{"formula": "Ni₂PtFe", "sg": "P-6m2, hexagonal", "case": "uniaxial [1-100] strain of +1.2%", "xc": "DFT (PBE)", "total magnetic moment per atom [μB per atom]": 1.07}